{"formula": "ZrSiO4", "sg": "I41/amd", "case": "P on Si's site next to a vacancy of Si, charge -3, Cs symmetry, atom: the defect's P, with 4 O as neighbours", "xc": "DFT-r2SCAN", "single-atom (Einstein) wavenumber (stiffest axis, with all other atoms held) [cm-1]": 808, "single-atom (Einstein) wavenumber (middle axis, with all other atoms held) [cm-1]": 730, "single-atom (Einstein) wavenumber (softest axis, with all other atoms held) [cm-1]": 694}
{"formula": "H2O2 cleavage of the Si–N bond in Si(NHSiH3)2(OH)–NHSiH3 (Si3N4 cluster model) in aqueous solution, without O–O bond scission", "case": "3 further explicit waters, etchant at 1 mol/L, associative path", "xc": "B3LYP-D4/C-PCM", "remark": "this method missed its lab check; ωB97M-V's Si-N barriers are far below those from measured etch rates", "Gibbs energy rise at 25 °C (between the two points that set ωB97M-V's barrier) [kJ/mol]": 92.2}
{"formula": "P-4m2 phase of GaAlAs2 with magnesium substituted for 3.12% of its gallium atoms (3.4×10²⁰ dopants per cm³)", "case": "ordered alloy, periodic array of neutral dopants, at the undoped r2SCAN lattice, no spin-orbit coupling", "xc": "DFT-r2SCAN", "remark": "the same calculation in HSE06 missed its lab check", "calculated change in the band gap (undoped host with as many holes in jellium) [eV]": 0.007, "rise of the absorption edge (undoped host with as many holes in jellium) [eV]": 0.173, "optical effective mass (undoped host with as many holes in jellium) [m_e]": 0.469, "unscreened plasma energy (undoped host with as many holes in jellium) [eV]": 1.00}
{"formula": "a regular Hf-O bond near the interface of HfO2 on GaAs(110)", "case": "1.8 Å into the amorphous HfO2 from interface 1, the upper (110) face of GaAs against HfO2, total charge 0, reaction: Hf-O + H2 → Hf-H + H-O", "xc": "r²SCAN+rVV10", "remark": "one path at one site in one model; the products have a lower arrangement; not checked against measurements", "energy of the final state relative to the neutral site alone and H2 in the gas [eV]": 1.11}
{"formula": "monoclinic hafnium(IV) oxide", "case": "Mn incorporated on the Hf sublattice, charge -2, 5 unpaired electrons", "xc": "DFT-PBEsol", "distance from Mn to O (the 4th nearest O) [Å]": 2.22, "stretching force constant between Mn and O (the 4th nearest O) [eV/Å²]": 0.9, "distance from Mn to O (the 5th nearest O) [Å]": 2.30, "stretching force constant between Mn and O (the 5th nearest O) [eV/Å²]": -0.4, "distance from Mn to O (the 6th nearest O) [Å]": 2.33, "stretching force constant between Mn and O (the 6th nearest O) [eV/Å²]": -0.2}
{"formula": "the aqueous cleavage of the Ga-As bond of Ga(OH)2(H2O)-AsH2 (a cluster model of GaAs) by HF", "case": "6 further explicit waters, etchant at 1 mol/L, a path on which the metal first binds the new group", "xc": "ωB97M-V/SMD//B3LYP-D4", "remark": "this method missed its lab check; includes the metal's uptake of water; the metal may hold too few waters", "Gibbs energy of the reactant complex relative to the separated reactants (25 °C) [kJ/mol]": -19.1, "Gibbs energy of the first transition state relative to the separated reactants (Ga-F forms, 25 °C) [kJ/mol]": 11.8, "Gibbs energy of the first intermediate relative to the separated reactants (with the bond whole and a new group other than water on the metal, 25 °C) [kJ/mol]": -28.8, "Gibbs energy of the second transition state relative to the separated reactants (2 H transfers, 25 °C) [kJ/mol]": 45.7, "Gibbs energy of the second intermediate relative to the separated reactants (with the bond whole and a new group other than water on the metal, 25 °C) [kJ/mol]": -3.3, "Gibbs energy of the product complex relative to the separated reactants (25 °C) [kJ/mol]": -24.5}
{"formula": "cubic scandium trialuminide", "sg": "Pm-3m, No. 221", "case": "L12 structure, in shear on (111) along [-1-12], other stresses relaxed", "xc": "RPBE", "true shear stress (at 1.4% shear strain) [GPa]": 1.01, "true shear stress (at 3.5% shear strain) [GPa]": 2.49, "true shear stress (at 7% shear strain) [GPa]": 4.76, "true shear stress (at 10.5% shear strain) [GPa]": 6.55, "true shear stress (at 14% shear strain) [GPa]": 7.38, "true shear stress (at 17.5% shear strain) [GPa]": 8.32}
{"formula": "alpha-quartz GeO2", "sg": "P3121", "case": "F on O's site next to Y on Ge's site, charge -1, spin 1/2, about C1 symmetry, nucleus: Y with 3 O at 2.06 to 2.09 Å and 1 F at 2.16 Å, part of the defect, 3.11 Å from the atom with the most spin", "xc": "DFT-HSE06", "remark": "this charge is never the stable one; the isotropic part lacks core polarization", "principal ⁸⁹Y hyperfine value (smallest in size) [MHz]": -19.8, "principal ⁸⁹Y hyperfine value (middle in size) [MHz]": -19.9, "principal ⁸⁹Y hyperfine value (largest in size) [MHz]": -28.2}
{"formula": "reaction Co(tmeda)Cl2* → Co(tmeda)Cl* + Cl* on Co/Si-terminated CoSi(100) precovered with 5.1 CH3 per nm²", "case": "1.56 nm² cell, tmeda: tetramethylethylenediamine", "xc": "harmonic transition-state theory on rev-vdW-DF2", "remark": "this method missed its lab check on clean surfaces' barriers; the barrier may be too high, as the path starts above the reactants' lowest state; may be too fast, as any rise to the separated fragments isn't counted", "log10 of the forward rate constant in s⁻¹ (200 °C)": 2.1, "log10 of the forward rate constant in s⁻¹ (300 °C)": 3.9, "log10 of the forward rate constant in s⁻¹ (400 °C)": 5.1, "log10 of the reaction probability per collision from the gas (300 °C, if the layer doesn't block it)": -0.1}
{"formula": "amorphous SiO2 with 4.1×10¹⁴ OH/cm²", "case": "reaction O-H* + O-WCl5* → (O)2WCl4* + HCl (later ligand exchange; following O-H* + WCl6 → O-WCl5* + HCl; the grafted W is bonded to one O of the surface), 1.45 nm² cell", "xc": "rev-vdW-DF2//r²SCAN+rVV10", "remark": "not checked against measurements; may be largely strain; one patch of a glass that a learned potential made", "reaction energy (to the separated products) [eV]": 0.72, "reaction energy (to the adsorbed products, before desorption) [eV]": 0.49, "desorption energy of the gaseous product [eV]": 0.24}
{"formula": "H loss from adsorbed HCHO to give HCO* and H* on Rh(111) after preadsorption of 1.9 C5H5 per nm²", "case": "1.57 nm² cell", "xc": "r²SCAN+rVV10//rev-vdW-DF2", "remark": "the same calculation in rev-vdW-DF2 missed its lab check on clean surfaces' barriers; the slab's lower magnetic state isn't used", "activation barrier from the adsorbed reactant [eV]": 0.06, "reverse activation barrier from the separately adsorbed products [eV]": 0.66}
{"formula": "monoclinic gallium sesquioxide", "case": "complex formed by Ca incorporated on the Ga sublattice and In incorporated on the Ga sublattice, charge +1, spin 1, on the Ga site with 6 O at a mean 2.00 Å and the Ga site with 6 O at a mean 2.00 Å, about C1 symmetry, nucleus: O with 2 Ga at 1.91 to 2.08 Å and 1 Ca at 2.32 Å, with the most spin", "xc": "DFT-HSE06", "net p spin on the atom (in its PAW sphere) [electrons]": 0.683}
{"formula": "a-SiOₓ with x = 1.75 and one extra In atom", "case": "mean over cells' lowest sites", "xc": "DFT-r2SCAN", "remark": "not checked against measurements; the glass is a bond-switching model", "transition level above valence band (+1/0) [eV]": 3.20}
{"formula": "amorphous mixed oxide of indium, gallium and zinc in the atomic proportions 4:1:1", "case": "O atom (bonded to 1 In, 1 Ga and 2 Zn; 2.69 Å from the defect) at an O vacancy holding one H (charge +1; as H on metal; the missing O was bonded to 2 In, 1 Ga and 1 Zn; nearest metals Ga at 1.9 Å, In at 2.3 Å, Zn at 2.5 Å, In at 2.7 Å and In at 3.9 Å)", "xc": "LAK on r²SCAN geometries", "remark": "such values missed their lab check; a learned potential made the glass", "quadrupole coupling C_Q of ¹⁷O [MHz]": -3.42}
{"formula": "aqueous oxidation of the Si(OH)-Si back bond at a corner site of an H-capped Si10 cluster modelling silicon (111), by H2O2 with HCl", "case": "3 further explicit waters, etchant at 1 mol/L, its parts already together, multistep oxidation", "xc": "ωB97M-V/SMD//B3LYP-D4", "remark": "this method missed its lab check", "gas-phase electronic part of the Gibbs energy barrier at 25 °C [kJ/mol]": 68.4, "continuum solvation part of the Gibbs energy barrier at 25 °C [kJ/mol]": -12.1, "zero-point part of the Gibbs energy barrier at 25 °C [kJ/mol]": -1.3, "thermal enthalpy part of the Gibbs energy barrier at 25 °C [kJ/mol]": -1.3, "entropic (-TΔS) part of the Gibbs energy barrier at 25 °C [kJ/mol]": 59.3}
{"formula": "HfZrO4", "sg": "Pc", "case": "C on O's site next to Si on Hf's site, polar orthorhombic phase, Hf and Zr in alternate (001) planes, charge +2, on the O site with 2 Hf at 2.12 to 2.24 Å and 2 Zr at 2.15 to 2.26 Å", "xc": "DFT-r2SCAN", "remark": "such values missed their lab check", "initial-state O 1s binding-energy shift from the perfect crystal (one atom 3.3 Å from the defect's centre) [eV]": 0.34, "initial-state O 1s binding-energy shift from the perfect crystal (one atom 3.4 Å from the defect's centre) [eV]": 0.46, "initial-state O 1s binding-energy shift from the perfect crystal (one atom 3.5 Å from the defect's centre) [eV]": 0.22}
{"formula": "HfSiO4", "sg": "I41/amd", "case": "F on O's site next to a vacancy of Hf, charge -3, atom: Hf with 7 O at 1.96 to 2.33 Å and 1 F at 2.40 Å, 2.4 Å from the defect", "xc": "r²SCAN ΔSCF", "remark": "such values missed their lab check, which had only other elements; the frozen core may make Hf's shifts 10 to 20% too large", "core-level Hf 4f binding-energy shift (relative to the perfect crystal) [eV]": -0.72, "initial-state part of the Hf 4f shift (relative to the perfect crystal) [eV]": -0.76, "final-state (screening) part of the Hf 4f shift (relative to the perfect crystal) [eV]": 0.04}
{"formula": "reaction Al(dmap)Cl* → AlCl* + dmap* on Al/Cu-terminated η2-CuAl(001) (axes b < c < a)", "case": "dmap: 1-dimethylamino-2-propoxide", "xc": "RPBE//rev-vdW-DF2", "remark": "this method puts whole depositions too far uphill", "reaction energy (each species adsorbed separately) [eV]": 0.65}
{"formula": "amorphous mixed oxide of indium, gallium and zinc in the atomic proportions 5:1:3", "case": "O atom (bonded to 1 In and 3 Zn; 2.91 Å from the defect) at interstitial H (charge -1; as a hydroxyl; nearest metals Zn at 2.5 Å, Zn at 2.8 Å, In at 2.8 Å, In at 2.8 Å and Zn at 2.8 Å)", "xc": "LAK on r²SCAN geometries", "remark": "such values missed their lab check; a learned potential made the glass; it may ionize in a larger cell; metals trap two of the electrons, and in HSE06 such forms are almost never as stable as charge +1; includes a lasting rearrangement of the glass", "quadrupole coupling C_Q of ¹⁷O [MHz]": 1.76}
{"formula": "isolated Br atom on free-standing pristine single-layer 1H-MoS2", "xc": "r²SCAN+rVV10", "remark": "barely checked against measurements", "binding energy (at its deepest site, against the free atom, positive if bound) [eV]": 0.71, "energy relative to ½ Br2 (at its deepest site) [eV]": 0.44}
{"formula": "amorphous mixed oxide of indium, gallium and zinc in the atomic proportions 3:2:1", "case": "In atom (bonded to 6 O; 3.64 Å from the defect) at interstitial H (charge -1; as H on metal; nearest metals Ga at 1.7 Å, In at 2.1 Å, In at 2.1 Å, In at 2.9 Å and Ga at 3.2 Å)", "xc": "DFT-r2SCAN", "remark": "such values missed their lab check, which had only other elements; a learned potential made the glass; usually not the lowest form at this charge", "quadrupole coupling C_Q of ¹¹⁵In [MHz]": -214, "field-gradient asymmetry η": 0.44}
{"formula": "clean a-Al2O3 slab", "case": "surface O atom (bonded to H and 2 Al; level with the adsorbate-free surface's top heavy atom) beside reacted HBr (split into Br (on Al) and H (on O)), coverage 0.90 per nm²", "xc": "r²SCAN on r²SCAN+rVV10 geometries", "remark": "one small patch, and a learned potential made the glass; other products may be lower", "Bader charge of O (ground state) [e]": -1.51, "Bader charge of O (with the core hole, counting its charge) [e]": -0.88}
{"formula": "hexagonal La2O3", "sg": "P-3m1", "case": "Sr on La's site next to interstitial H, charge -1, spin 1/2, about Cs symmetry, nucleus: La with 7 O at 2.32 to 2.77 Å, 4.78 Å from the atom with the most spin, mean of 2 alike", "xc": "DD-PBE0 on HSE06 geometries", "remark": "this charge is never the stable one; the isotropic part lacks core polarization", "isotropic ¹³⁹La hyperfine coupling a [MHz]": 25.0, "axial ¹³⁹La hyperfine coupling b (A∥ = a + 2b) [MHz]": 3.84}
{"formula": "Ge–O bond cleavage in Ge(OH)-OGeOH (a cluster model of GeO) by HF together with H3O⁺ in aqueous solution", "case": "3 further explicit waters, etchant at 1 mol/L, its parts already together, associative path", "xc": "ωB97M-V/SMD//B3LYP-D4", "remark": "this method missed its lab check", "electronic energy of the product complex relative to the separated reactants [kJ/mol]": -117.6}
{"formula": "4-atom niobium nucleus on the clean GaN(10-10) surface", "case": "lowest form found, unreacted with the surface", "xc": "HSE06+D3(BJ)//r²SCAN+rVV10", "remark": "the same calculation in r2SCAN+rVV10 missed its lab check; rests on an intact structure that is metastable against reacting with the surface; the flat form isn't level", "energy to split into adsorbed clusters of 2 and 2 atoms [eV]": 1.97}
{"formula": "In3AlAs4", "sg": "P-43m", "case": "Be on Al's site, an ordered alloy", "xc": "r²SCAN+rVV10 with HSE06 band edges", "remark": "this method missed its lab check", "highest stable charge [e]": 0.00, "lowest stable charge [e]": -1}
{"formula": "gas-phase dissociation Nb(iPr)Cl4⁻ → NbCl4⁻ + iPr", "xc": "ωB97M-V//ωB97X-D3(BJ)", "remark": "not checked against measurements", "dissociation energy at 0 K [eV]": 1.53}
{"formula": "monoclinic ZrO2", "sg": "P21/c", "case": "Ir on Zr's site, charge +1, spin 1, about C1 symmetry, nucleus: O with 1 Ir at 1.98 Å and 2 Zr at 2.20 to 2.22 Å, 1.98 Å from the atom with the most spin", "xc": "r²SCAN on HSE06 geometries", "remark": "the ground state is unsure; in a test radical the isotropic part was over 25% off the all-electron value", "isotropic ¹⁷O hyperfine coupling a [MHz]": -8.13, "axial ¹⁷O hyperfine coupling b (A∥ = a + 2b) [MHz]": -9.72}
{"formula": "monolayer CdCl2 on monolayer HfSe2 (parallel, AbC BcA stacking)", "case": "sites lettered from the bottom, anions in capitals, strained to a common lattice", "xc": "r²SCAN+rVV10", "remark": "not checked against measurements", "valence band maximum relative to the vacuum above (at Γ) [eV]": -5.929, "share of the valence band maximum on layer 1 from the bottom [%]": 100, "share of the valence band maximum on layer 2 from the bottom [%]": 0.00, "conduction band minimum relative to the vacuum above (at M) [eV]": -4.926, "share of the conduction band minimum on layer 1 from the bottom [%]": 100, "share of the conduction band minimum on layer 2 from the bottom [%]": 0.00}
{"formula": "amorphous In-Ga oxide (In:Ga = 1:1)", "case": "metal atom (of those within 4 Å) whose 1s level changes most at interstitial H (charge +1)", "xc": "DFT-r2SCAN", "remark": "such values missed their lab check; a learned potential made the glass; some sites include a lasting rearrangement of the glass", "size of the quadrupole coupling C_Q of ⁷¹Ga (mean over 13 sites where that is Ga) [MHz]": 17.2, "size of the quadrupole coupling C_Q of ⁷¹Ga (lowest of 13 sites where that is Ga) [MHz]": 7.1, "size of the quadrupole coupling C_Q of ⁷¹Ga (highest of 13 sites where that is Ga) [MHz]": 29.8, "scatter (1σ) of the size of the quadrupole coupling C_Q of ⁷¹Ga (over 13 sites where that is Ga) [MHz]": 6.2, "size of the quadrupole coupling C_Q of ⁷¹Ga (mean over the 8 sites where it's bonded to 4 O) [MHz]": 17.1, "size of the quadrupole coupling C_Q of ⁷¹Ga (mean over the 5 sites where it's bonded to 5 O) [MHz]": 17.3}
{"formula": "low-density a-InGaZnO4 (ρ = 4.75 g/cm³)", "case": "hydroxyl's O at interstitial H (charge -1; with two electrons trapped on metals)", "xc": "r²SCAN ΔSCF", "remark": "a learned potential made the glass; without the cell's charged background, about 0.2 eV higher per unit of positive charge; some sites may ionize in a larger cell; some sites aren't minima in HSE06; some sites include a lasting rearrangement of the glass; most sites are probably less stable than at charge +1", "core-level O 1s binding-energy shift (relative to its element's mean in the defect-free film, mean over 34 sites) [eV]": 1.09, "core-level O 1s binding-energy shift (relative to its element's mean in the defect-free film, lowest of 34 sites) [eV]": -0.10, "core-level O 1s binding-energy shift (relative to its element's mean in the defect-free film, highest of 34 sites) [eV]": 2.08}
{"formula": "(0001) surface of AlN with three fluorine atoms for every four outermost aluminum atoms", "case": "surface Al atom (bonded to F and 3 N; 1.8 Å below the adsorbate-free surface's top heavy atom; Al-F 1.66 Å, Al-N 1.87 to 1.90 Å; one of 2 alike) beside intact adsorbed AlCl3, coverage 1.00 per nm²", "xc": "r²SCAN ΔSCF on r²SCAN+rVV10 geometries", "remark": "its lab check passed, but had no case like this; the slab has an unscreened polarization field; partly dissociated, with a bond stretched by over 18%; the slab's own field lowers the top's lines by roughly 0.55 eV against the substrate's; its calibration, in a metal, may not carry over; at best metastable, as a reacted form is lower; a bond of the surface opens", "core-level Al 2p3/2 binding energy (from the vacuum level of the adsorbate-free surface, calibrated to one measured line) [eV]": 79.57}